Computed values

formula & symmetry & case & method & computed band gap [eV] \\
\hline
Cs$_2$LaBiTe$_4$ & P2/m, no. 10 & - & SG4 & 1.4 \\
BaInGa$_3$ & I$\bar{4}$m2, no. 119 & +1% (001) biaxial strain & HSE06 & 0.0 \\